Calculated properties

## bare rutile SnO2(110), reaction SiMe3(NMe2) → SiMe3* + NMe2* (dissociative adsorption), surface cell area 1.29 nm²
RPBE//r2SCAN+rVV10 results
remark: not checked against measurements; charge probably enters the slab's conduction band, so it's sensitive to the k-mesh and method; sensitive to the slab's thickness; the path was followed in a higher electronic state
reaction energy (from the separated reactants to the product): -0.89 eV